Calculated properties

Within PBE0-D3(BJ), the gas-phase reaction Bi(NHtBu)3 → Bi(NH2)(NHtBu)2 + Me2C=CH2 (remark: not checked against measurements) is found to have a one-step activation enthalpy at 298 K of 251.1 kJ/mol and a ΔS‡ (298 K, 1 bar), one step of 9 J/(mol K).

Within r2SCAN-D4//ωB97X-D3(BJ), the protonolysis reaction Al(CH3)2Cl(g) + HCl(g) → Al(CH3)Cl2(g) + CH4(g) (remark: the same calculation in ωB97M-V missed its lab check on activation energies) is found to have an activation enthalpy at 298 K relative to the separated reactants on the singlet surface of -13.9 kJ/mol.

the gas-phase reaction Zn(NEt2)2 → Zn(NHEt)(NEt2) + C2H4 was studied in ωB97M-V//PBE0-D3(BJ) (remark: not checked against measurements), where its one-step activation enthalpy at 298 K equals 267.3 kJ/mol, its ΔG^‡ for one step at 298 K, 1 bar equals 264 kJ/mol, its ΔG^‡ for one step at 500 K, 1 bar equals 261 kJ/mol and its ΔG^‡ for one step at 700 K, 1 bar equals 258 kJ/mol.

Within PBE0-D3(BJ), the gas-phase reaction InH2(OSiMe3) → InH + SiMe3(OH) (remark: not checked against measurements) is found to have a one-step activation enthalpy at 298 K of 175.2 kJ/mol and a ΔS‡ (298 K, 1 bar), one step of 9 J/(mol K).

the gas-phase reaction TeH(OSiMe3) → Te + SiMe3(OH) was studied in PBE0-D3(BJ) (remark: not checked against measurements; the products need a change of spin), where its one-step activation enthalpy at 298 K equals 163.0 kJ/mol and its ΔS‡ (298 K, 1 bar), one step equals -5 J/(mol K).

the vapor-phase conversion of TaF5 and SiH(CH3)3 into TaHF4 and SiF(CH3)3 by exchange of ligands was studied in ωB97M-V//ωB97X-D3(BJ) (remark: not checked against measurements), where its activation enthalpy at 298 K relative to the separated reactants on the singlet surface equals 40.8 kJ/mol.

the gas-phase abstraction CuI + H → Cu + HI was studied in PBE0-D3(BJ)//ωB97X-D3(BJ) (remark: the same calculation in ωB97M-V missed its lab check on activation energies; the saddle lies below the separated products), where its enthalpy of activation at 298 K (doublet pathway, from separated reactants) equals -56.2 kJ/mol.

the gas-phase reaction Ti(iBu)4 → TiH(iBu)3 + Me2C=CH2 was studied in ωB97M-V (remark: not checked against measurements; the saddle lies below the separated products), where its one-step activation enthalpy at 298 K equals 108.9 kJ/mol, its ΔG^‡ for one step at 298 K, 1 bar equals 118 kJ/mol, its ΔG^‡ for one step at 500 K, 1 bar equals 121 kJ/mol, its ΔG^‡ for one step at 700 K, 1 bar equals 124 kJ/mol and its ΔS‡ (298 K, 1 bar), one step equals -29 J/(mol K).